Calculated properties

crystal & case & functional & remark & oxygen–nitrogen bond length [Å] & highest harmonic vibrational frequency of the defect atoms (host fixed) [cm⁻¹] & net atomic charge of that O from Bader analysis [e] & net atomic charge of that N from Bader analysis [e] \\
\hline
nitrogen incorporated in place of oxygen in a low-density amorphous InGaZnO$_{4}$ network (mass density 4.75 g/cm³) & charge +1, as N bonded to an O, with O bonded to Zn at 2.09 Å, In at 2.15 Å, and N bonded to Ga at 1.89 Å, In at 2.16 Å, In at 2.26 Å & r2SCAN & a learned potential made the glass & 1.510 & 796 & -0.85 & -0.92 \\